At the r2SCAN+rVV10 level, CuMg2AlTe4 (I-42m) shows a mean atomic volume of 30.1 A^3/atom.
According to r²SCAN, In10CdCo5 (Pm, monoclinic) (remark: the magnetic order is undecided) has a site magnetic moment (max.) of 1.56 Bohr magnetons, a magnetization of 0.18 T, a modulus of the electron spin polarization P(EF) of 57 % and an energy of the lowest non-ferromagnetic order relative to the ferromagnetic state of 3 meV per magnetic atom.